Q: What does r²SCAN+rVV10 give for the reaction Al* + 3 F* + pyridine(g) → Al vacancy + AlF3(py)(g) (py = pyridine) at a top Al atom (originally bonded to 6 F) on alpha-AlF₃ (01-12), 6-fold coordinated site (1.92 nm² cell) (remark: not checked against measurements)?
A: The overall energy of reaction per atom etched is 3.75 eV.

Task: estimate the HSE06-D3(BJ)//r²SCAN+rVV10 result for the reaction Hf* + 4 F* + 2 Htfac(g) → Hf vacancy + HfF2(tfac)2(g) + 2 HF(g) (tfac = trifluoroacetylacetonate) at a top Hf atom (originally bonded to 6 F; already out on the surface, 6.3 Å from its lattice site) on fluorinated (-111) facet of m-HfO₂ carrying 18.3 F per square nanometre (in a rebuilt form of the surface, 1.31 nm² cell) (remark: r2SCAN+rVV10 missed its lab check on which materials etch; the surface has many rebuilt forms, and lower ones may exist; the surface is metastable, as it has a lower form).
Answer: overall energy of reaction per atom etched 1.98 eV

Q: What does ωB97M-V//r²SCAN+rVV10 give for the etch reaction LiF(s) + CF3COOH(g) → Li(CF3COO)(g) + HF(g) of bulk LiF in Fm-3m (remark: only r2SCAN+rVV10 has a lab check's verdict)?
A: The overall energy of reaction per atom etched is 2.31 eV.

Q: What does rev-vdW-DF2//r²SCAN+rVV10 give for the reaction Hf* + 4 F* + 2 H2(g) → Hf vacancy + HfH2F2(g) + 2 HF(g) at a top Hf atom (originally bonded to 6 F) on HfF4(-111) (1.78 nm² cell) (remark: r2SCAN+rVV10 missed its lab check on which materials etch)?
A: The overall energy of reaction per atom etched is 6.73 eV.

Q: What does r²SCAN+rVV10 give for the etch reaction 1/2 Ga2O3(s) + 3 HCl(g) + N2H4(g) → GaCl3(N2H4)(g) + 1.5 H2O(g) of bulk solid Ga₂O₃ in C2/m?
A: The overall energy of reaction per atom etched is -1.52 eV.

Q: What does ωB97M-V//r²SCAN+rVV10 give for the etch reaction CdF2(s) + 2 HI(g) → CdI2(g) + 2 HF(g) of bulk CdF2 in Fm-3m (remark: only r2SCAN+rVV10 has a lab check's verdict)?
A: The overall energy of reaction per atom etched is 0.63 eV.

Task: estimate the r²SCAN+rVV10 result for the etch reaction PdCl2(s) + DME(g) → PdCl2(DME)(g) (DME = 1,2-dimethoxyethane) of bulk PdCl2 in Pnnm.
Answer: overall energy of reaction per atom etched 0.94 eV

Q: What does ωB97M-V//r²SCAN+rVV10 give for the etch reaction GaF3(s) + DME(g) → GaF3(DME)(g) (DME = 1,2-dimethoxyethane) of bulk solid GaF₃ in R-3c (remark: only r2SCAN+rVV10 has a lab check's verdict)?
A: The overall energy of reaction per atom etched is 1.23 eV.

Q: What does rev-vdW-DF2//r²SCAN+rVV10 give for the reaction Y* + 3 HCl(g) + 2 CH3CN(g) → Y vacancy holding 3 H + YCl3(CH3CN)2(g) at a top Y atom (originally bonded to 5 O) on bare bixbyite Y2O3(111) (1.94 nm² cell) (remark: not checked against measurements)?
A: The overall energy of reaction per atom etched is -2.22 eV.

Q: What does r²SCAN+rVV10 give for the reaction Sn* + 4 F* + CH3SH(g) → Sn vacancy + SnF3(SCH3)(g) + HF(g) at a top Sn atom (originally bonded to 5 O and 1 F) on fluorinated (110)-oriented rutile SnO₂ with a surface fluorine concentration of 9.3 atoms nm⁻² (1.29 nm² cell) (remark: this method missed its lab check on which materials etch; sensitive to the slab's thickness)?
A: The overall energy of reaction per atom etched is 5.61 eV.

Q: What does rev-vdW-DF2//r²SCAN+rVV10 give for the reaction Sn* + 4 F* + 4 HI(g) → Sn vacancy + SnI4(g) + 4 HF(g) at a top Sn atom (originally bonded to 6 F) on (001) SnF₄ surface (1.65 nm² cell) (remark: r2SCAN+rVV10 missed its lab check on which materials etch)?
A: The overall energy of reaction per atom etched is 0.72 eV.